First-principles data

Calculations on SrMgAu₂Sn₂ (space group P3̄m1) with LDA (VWN) yield a N(E) within ~0.2 eV of E_F of 0.353 states/eV per atom.